Simulation summary

We ran RPBE on r2SCAN geometries on Sn_Ru in a-Ru46W28N26 (unweighted average over sites) (remark: not checked against measurements; a learned potential made the glass; some hops end in hardly any well; only 1 site gave a value; sites were chosen for an easy hop of the host's atom) and found that its barrier to hop into a neighbouring Ru vacancy is 0.09 eV and its activation energy of the vacancy hop relative to Ru's own (barrier difference less binding) is -1.80 eV.